DFT results

Al2LaMg2Mn4Sc [C222] was studied in DFT-PBEsol, where its calculated density equals 4.766 g/cm³, its lattice constant a equals 5.859 Å, its lattice constant c equals 5.874 Å, its average distance from La to its 16 nearest neighbors equals 3.197 Å and its average distance from Sc to its 16 nearest neighbors equals 3.183 Å.
C2CaCdN4 [R-3m] (m/n superlattice, m = 1, n = 1) was studied in DFT-PBEsol, where its bulk modulus K equals 85 GPa.
NbPd2Zn [Fmmm] (constrained to the VPd2Zn lattice) was studied in DFT-PBEsol, where its electronic DOS in a window of about ±0.4 eV centered on the Fermi energy equals 0.770 states/eV per atom and its highest Gamma-point phonon wavenumber of the calculated cell equals 272.0 cm-1.
K2Se4TaTl [I-42m] was studied in DFT-r2SCAN, where its calculated minimum direct band gap equals 2.437 eV.